Computed values

| Formula | Space group | Case | Functional | Remark | Result |
|---|---|---|---|---|---|
| Sn3Si5 | P-43m | - | PET-OMat-S (machine-learned potential) | - | bulk modulus B 61 GPa |
| Ge3STe2 | Cm | - | PBEsol | - | a 7.202 angstrom; b 4.042 angstrom; unit cell dimension c 9.785 angstrom; density 5.891 g/cm3; mean nearest-neighbour distance 2.666 angstrom; conventional-cell β 90.95 deg |
| vacancy-ordered double perovskite cesium tin(IV) bromide | - | Se substituting for Br, x_Se = 16.7% | PBEsol | - | total magnetization of the cell 1 μ_B; maximum atom-resolved spin moment 0.472 μ_B |
| MoTe2 (molybdenum ditelluride) | - | Se substituting for Te in a sheet, 1/24 substitution | PBE | doubtful: it includes the strain energy of another functional's geometry | energy of substitution -0.62 eV |
| Ni2InBi | Pmn2_1 | - | PBE | - | volume 17.9 A^3/atom |
| TaAs2 (tantalum diarsenide) | C2/m | - | MACE-MPA-0+D3(BJ) (machine-learned potential) | - | volume 17.6 A^3/atom |
| Ba2Sn | Pnma | (010) face, d_slab = 11.1 Å | PBEsol | - | calculated Eg^dir 0.230 eV |
| Cd5HgS5Se | P31m | neutral vacancy on the Cd sublattice (next to 4 S), supercell size: 36 atoms | r2SCAN | - | avg. 1NN radial relaxation around the defect (+ outward, − inward) -0.060 angstrom; maximum host-atom displacement Δr_max 0.113 angstrom |
| M'-yttrium tantalate | - | (010) face, d_slab = 5.5 Å | HSE06@PBE | - | ionization energy 8.87 eV |
| B20 PtGa | - | (001) face, d_slab = 9.9 Å | PBE | - | DOS within ~0.2 eV of EF 0.324 states/eV per atom |
| InGaN2 | P3m1 | neutral vacancy on the Ga sublattice (site 2 of 2), supercell size: 32 atoms | HSE06 | - | calculated energy gap between occupied and unoccupied states 0.921 eV; total magnetization of the cell 2.998 μ_B; maximum atom-resolved spin moment 0.591 μ_B |
| Na3Ag2F5 | Immm | (010) face, d_slab = 4.9 Å | PBE | - | surface energy per unit area 0.22 J m-2 |